Computed values

Within r²SCAN+rVV10, the band of the Si-O stretch of OH bonded to Si (mixed with the bend of OH bonded to Si; motion of the slab's own bonds; the higher in wavenumber of 2 such; one mode per cell) at the reacting site before the step O-H* + SiMe3(NMe2) → O-SiMe2(NMe2)* + CH4 on amorphous SiO2 with 4.1 OH per nm² (1.5 nm² cell) (remark: such values missed their lab check in r2SCAN+rVV10; one small patch, and a learned potential made the glass) is found to have a harmonic frequency of 1063 cm^-1.